DFT results

revPBE run on zinc-blende aluminum phosphide, neutral phosphorus vacancy, 54-atom cell, P-rich (remark: doubtful: it includes the strain energy of another functional's geometry) finished: ΔE_f = 4.03 eV
DFT-PBE run on NiPt2, (0001) surface slab, about 13 Å thick ({111} on the underlying cubic axes) finished: total magnetic moment per atom = 0.47 μB/atom
DFT-r2SCAN run on MgCd2ZnO4 (Pm), neutral Zn-on-Cd antisite (site 1 of 2), 32-atom cell finished: average outward breathing displacement of the defect's nearest neighbours = -0.186 angstrom, maximum displacement of a host atom from its unrelaxed position = 0.228 angstrom
DFT-PBEsol run on zinc-blende boron phosphide (F-43m), neutral phosphorus vacancy, 54-atom cell (remark: doubtful) finished: total spin moment m_s of the cell = 0.106 μ_B, maximum spin magnetic moment on a single atom = 0.004 μ_B
LAK run on NbTaC (P3m1), tungsten incorporated on the niobium sublattice, 1 in 9 finished: density of states within about 0.4 eV of the Fermi energy = 0.300 states/eV per atom
DFT-PBEsol run on L12 Fe3Pt (Pm-3m), (111) surface, 8.5 Å film finished: calculated band-gap energy = 0.00 eV
rigid-ion Morse (force field) run on Zr2SrBaO6 (I-42m), (100) face, 11.8 Å film finished: surface energy σ = 1.95 J/m^2
DFT-PBEsol run on FeB-type lanthanum monosilicide, neutral lanthanum vacancy, 32-atom cell finished: density of states within about 0.4 eV of the Fermi energy = 0.792 states/eV per atom